Computed values

Task: estimate the r2SCAN result for orthorhombic B1 Mg2 Rh2 (#64).
Answer: r2SCAN square-wire resistivity ρ (w = 8 nm, T = 300 K) 20.3 μΩ cm

Q: What does r2SCAN give for rhombohedral Be3 Ni2 Si1 (#166)?
A: The r2SCAN square-wire resistivity ρ (w = 8 nm, T = 300 K) is 19.4 μΩ cm.

Q: What does r2SCAN give for TiAg2C (I4/mmm)?
A: The r2SCAN square-wire resistivity ρ (w = 8 nm, T = 300 K) is 22.1 μΩ cm.

Q: What does r2SCAN give for hexagonal Er1 Hg1 Pd1 (#189)?
A: The r2SCAN square-wire resistivity ρ (w = 8 nm, T = 300 K) is 53.0 μΩ cm.

Q: What does r2SCAN give for tetragonal Ac1 B4 (#127)?
A: The r2SCAN square-wire resistivity ρ (w = 8 nm, T = 300 K) is 41.1 μΩ cm.

Task: estimate the r2SCAN result for orthorhombic Ge1 Ir1 (#62).
Answer: r2SCAN square-wire resistivity ρ (w = 8 nm, T = 300 K) 27.5 μΩ cm

Task: estimate the r2SCAN result for hexagonal Bi1 Sc2 Se1 (#194).
Answer: r2SCAN square-wire resistivity ρ (w = 8 nm, T = 300 K) 49.6 μΩ cm

Q: What does r2SCAN give for rhombohedral Bi3 Po2 Te2 (#166)?
A: The r2SCAN square-wire resistivity ρ (w = 8 nm, T = 300 K) is 81.7 μΩ cm.

Task: estimate the r2SCAN result for TiV4Al2C3 (R-3m).
Answer: r2SCAN square-wire resistivity ρ (w = 8 nm, T = 300 K) 23.0 μΩ cm

Q: What does r2SCAN give for hexagonal Bi1 Rh6 Sn5 (#174)?
A: The r2SCAN square-wire resistivity ρ (w = 8 nm, T = 300 K) is 7.8 μΩ cm.

Task: estimate the r2SCAN result for LuMgZn2 (Fm-3m).
Answer: r2SCAN square-wire resistivity ρ (w = 8 nm, T = 300 K) 19.3 μΩ cm

Q: What does r2SCAN give for hexagonal B5 Be1 Zr3 (#189)?
A: The r2SCAN square-wire resistivity ρ (w = 8 nm, T = 300 K) is 24.3 μΩ cm.

Task: estimate the r2SCAN result for Ti3Ag7C2 (P-3m1).
Answer: r2SCAN square-wire resistivity ρ (w = 8 nm, T = 300 K) 17.7 μΩ cm

Task: estimate the r2SCAN result for orthorhombic B4 Dy1 Mg1 (#65).
Answer: r2SCAN square-wire resistivity ρ (w = 8 nm, T = 300 K) 16.5 μΩ cm

Task: estimate the r2SCAN result for rhombohedral Au7 Rb4 Sn2 (#166).
Answer: r2SCAN square-wire resistivity ρ (w = 8 nm, T = 300 K) 99.3 μΩ cm

Task: estimate the r2SCAN result for orthorhombic Hf2 N3 Sc1 (#71).
Answer: r2SCAN square-wire resistivity ρ (w = 8 nm, T = 300 K) 19.2 μΩ cm

Q: What does r2SCAN give for cubic Al1 Ni1 Si1 (#216)?
A: The r2SCAN square-wire resistivity ρ (w = 8 nm, T = 300 K) is 15.1 μΩ cm.

Q: What does r2SCAN give for cubic Bi12 Br4 La1 Sr15 (#229)?
A: The r2SCAN square-wire resistivity ρ (w = 8 nm, T = 300 K) is 129.4 μΩ cm.

Task: estimate the r2SCAN result for hexagonal Hf1 In1 N1 Sc1 (#186).
Answer: r2SCAN square-wire resistivity ρ (w = 8 nm, T = 300 K) 18.6 μΩ cm

Task: estimate the r2SCAN result for GaHf4Ge3Te4 (P-42m).
Answer: r2SCAN square-wire resistivity ρ (w = 8 nm, T = 300 K) 21.6 μΩ cm

Task: estimate the r2SCAN result for orthorhombic B3 C5 Li4 (#25).
Answer: r2SCAN square-wire resistivity ρ (w = 8 nm, T = 300 K) 21.3 μΩ cm

Task: estimate the r2SCAN result for Mg6Pd3Sn (P4/mmm).
Answer: r2SCAN square-wire resistivity ρ (w = 8 nm, T = 300 K) 17.9 μΩ cm

Task: estimate the r2SCAN result for tetragonal B1 C4 Zr5 (#87).
Answer: r2SCAN square-wire resistivity ρ (w = 8 nm, T = 300 K) 23.6 μΩ cm

Task: estimate the r2SCAN result for tetragonal Pd4 Ta1 (#87).
Answer: r2SCAN square-wire resistivity ρ (w = 8 nm, T = 300 K) 46.1 μΩ cm